Simulation summary

formula  symmetry  system  method  remark  result
SnNbBa2O6  P4/mmm  -  TPSS  -  average DOS within approximately ±0.2 eV of the Fermi level 0.409 states/eV per atom
Cr2CoSe4  C2/m  biaxially strained by -1.5% in the (001) plane  DFT-HSE06  -  average DOS within approximately ±0.2 eV of the Fermi level 0.193 states/eV per atom; spin polarization near the Fermi level 94.04 %; maximum site-projected spin moment 3.112 μ_B
Fe6Si  R-3m  magnetic ordering: ferromagnetic  PBEsol+SOC  -  average DOS within approximately ±0.2 eV of the Fermi level 0.842 states/eV per atom; maximum site-projected spin moment 2.338 μ_B; magnitude of the largest atomic orbital magnetic moment 0.054 μ_B
HgPbSe2  Amm2  under 4 GPa pressure  DFT (LDA)  -  average DOS within approximately ±0.2 eV of the Fermi level 0.312 states/eV per atom; mean Fermi velocity ⟨vF⟩ 4.655 10⁵ m/s
Pt4MgCa2Ge3  P-4m2  biaxially strained by -1% in the (110) plane  DFT-r2SCAN  -  average DOS within approximately ±0.2 eV of the Fermi level 0.507 states/eV per atom; strain-induced change in total energy -0.478 meV/atom; average in-plane stress (σxx + σyy)/2 (tensile > 0) 0.052 GPa
In2CuAg2Pd  P3m1  lattice fixed to that of NiAg2CuIn2  DFT-r2SCAN  -  average DOS within approximately ±0.2 eV of the Fermi level 0.239 states/eV per atom
MnB4  Immm  biaxially strained by -2.4% in the (100) plane  DFT-r2SCAN  -  average DOS within approximately ±0.2 eV of the Fermi level 0.097 states/eV per atom; spin polarization near the Fermi level -26.41 %; maximum site-projected spin moment 0.698 μ_B; strain-induced change in total energy 22.16 meV/atom; average in-plane stress (σxx + σyy)/2 (tensile > 0) -20.91 GPa
Ir2FeHf3  P4/mmm  -  SOGGA  doubtful  average DOS within approximately ±0.2 eV of the Fermi level 0.702 states/eV per atom
NiPd2TiGe2  P-4m2  -  DFT-r2SCAN  -  average DOS within approximately ±0.2 eV of the Fermi level 1.033 states/eV per atom
Al3Pt2  P-3m1  shear strain of +0.75% between the [0001] and [1-100] directions  DFT-HSE06  -  average DOS within approximately ±0.2 eV of the Fermi level 0.148 states/eV per atom
MnSrAs  P4/nmm  under 4.5 GPa pressure  DFT-r2SCAN  doubtful: the cell isn't fully relaxed  average DOS within approximately ±0.2 eV of the Fermi level 0.779 states/eV per atom; spin polarization near the Fermi level 24.64 %; maximum site-projected spin moment 3.137 μ_B
ZnCu2PdY4  R-3m  -  DFT-r2SCAN  -  average DOS within approximately ±0.2 eV of the Fermi level 0.553 states/eV per atom; G_VRH 36.55 GPa; polycrystalline Young's modulus (Hill) 94.73 GPa; elastic stiffness constant C11 125.5 GPa; elastic stiffness constant C12 54.40 GPa; elastic stiffness constant C13 52.07 GPa
Co4Al3Si  R3  +5.4% shear strain between [1-100] and [0001]  DFT-PBEsol  -  average DOS within approximately ±0.2 eV of the Fermi level 0.822 states/eV per atom; strain-induced change in total energy 9.819 meV/atom; shear stress component 5.052 GPa
Cu2NiAl3  P4mm  -  r2SCAN-L  -  average DOS within approximately ±0.2 eV of the Fermi level 0.183 states/eV per atom
Sc3Au2Hg  P4/mmm  -  DFT-r2SCAN  -  average DOS within approximately ±0.2 eV of the Fermi level 0.615 states/eV per atom
Au4Ag3  Immm  -  optB88-vdW  -  average DOS within approximately ±0.2 eV of the Fermi level 0.235 states/eV per atom
Cu2Ag2Co3  I4mm  -  DFT-r2SCAN  -  average DOS within approximately ±0.2 eV of the Fermi level 0.474 states/eV per atom; spin polarization near the Fermi level -47.72 %; maximum site-projected spin moment 1.994 μ_B
ordered CdS0.25Se0.5Te0.25  P4/mmm  under 3 GPa pressure  DFT-HSE06  -  average DOS within approximately ±0.2 eV of the Fermi level 0.059 states/eV per atom
Sc2YSiC  P4/mmm  -  LAK  -  average DOS within approximately ±0.2 eV of the Fermi level 0.447 states/eV per atom
Cd3HgTe4  Pm-3m  -  rMS-RPBEl  -  average DOS within approximately ±0.2 eV of the Fermi level 0.436 states/eV per atom
Pt4RhFe  Amm2  -  mBEEF  -  average DOS within approximately ±0.2 eV of the Fermi level 1.018 states/eV per atom; spin polarization near the Fermi level -0.83 %; maximum site-projected spin moment 3.499 μ_B
Rh5PdCe2B2  I4/mmm  -  optPBE-vdW  -  average DOS within approximately ±0.2 eV of the Fermi level 1.450 states/eV per atom; spin polarization near the Fermi level 89.62 %; maximum site-projected spin moment 0.542 μ_B
Hf3MgN4  I4/mmm  uniaxially strained by +1.5% along [001]  DFT-PBEsol  -  average DOS within approximately ±0.2 eV of the Fermi level 0.195 states/eV per atom; strain-induced change in total energy 3.585 meV/atom; σ (uniaxial, tension positive) 6.847 GPa
Cu4SmLaMg2  P-6m2  uniaxially strained by -0.5% along [0001]  DFT-HSE06  -  average DOS within approximately ±0.2 eV of the Fermi level 0.526 states/eV per atom; spin polarization near the Fermi level 18.64 %; maximum site-projected spin moment 5.705 μ_B
Al2Ru3Si  Cmmm  biaxially strained by +3% in the (100) plane  DFT-r2SCAN  -  average DOS within approximately ±0.2 eV of the Fermi level 0.579 states/eV per atom; strain-induced change in total energy 30.14 meV/atom; average in-plane stress (σxx + σyy)/2 (tensile > 0) 11.95 GPa
GaAlCdPtSc4  R3m  lattice fixed to that of Sc4PtZnAlGa  DFT-r2SCAN  -  average DOS within approximately ±0.2 eV of the Fermi level 0.446 states/eV per atom
Cu5Sc  F-43m  -  DFT-r2SCAN  -  average DOS within approximately ±0.2 eV of the Fermi level 0.592 states/eV per atom
Al2Ir2FeMnNb2  P-4m2  biaxially strained by +1.5% in the (001) plane  MS1  -  average DOS within approximately ±0.2 eV of the Fermi level 0.202 states/eV per atom; spin polarization near the Fermi level 87.36 %; maximum site-projected spin moment 1.364 μ_B; strain-induced change in total energy 6.999 meV/atom; average in-plane stress (σxx + σyy)/2 (tensile > 0) 5.243 GPa
Zr4Pt2NiPd  Pm  -0.8% biaxial strain in the (001) plane  r2SCAN+rVV10  -  average DOS within approximately ±0.2 eV of the Fermi level 0.713 states/eV per atom
Ni3Mg2Si Laves phase  -  uniaxially strained by -3% along [0001]  DFT-HSE06  -  average DOS within approximately ±0.2 eV of the Fermi level 0.206 states/eV per atom
Sn4InPd2Au  P-3m1  -  SOGGA  -  average DOS within approximately ±0.2 eV of the Fermi level 0.393 states/eV per atom
Mn4GaC2As  P-6m2  at 4.5 GPa  DFT-r2SCAN  -  average DOS within approximately ±0.2 eV of the Fermi level 0.423 states/eV per atom; spin polarization near the Fermi level -27.66 %; maximum site-projected spin moment 2.494 μ_B